Calculated properties

Calculations on Sr2(O2)F2 (C2/m) with r2SCAN+rVV10 yield a D_calc of 4.59 g/cc, an energy above the convex hull of competing phases of 27 meV per atom and an energy of cohesion of 5.09 eV atom⁻¹. Calculations on Ta6W3Mo (P21/m, no. 11) with DFT (r2SCAN) yield a D_calc of 16.93 g/cc, an energy above the convex hull of competing phases of 21 meV per atom, an energy of cohesion of 7.82 eV atom⁻¹ and a DOS(EF) of 0.88 per eV per atom.